First-principles data

| Crystal | System | Theory | Remark | ¹⁷O quadrupole coupling C_Q (eQV_zz/h) [MHz] |
|---|---|---|---|---|
| low-density amorphous InGaZnO₄ (5.24 g/cm³) | O atom (bonded to 2 Ga and 1 Zn at 1.81 to 1.93 Å), quenched sample no. 2, free of defects | LAK on r2SCAN geometries | such values missed their lab check; a learned potential made the glass | 5.02 |